formula  space group  method  computed bandgap [eV]
Al2LuLaO6  No. 146  HSE06  6.76